Computed values

[r2SCAN] Al9 P1 in P4/m: V/N = 16 Å3/atom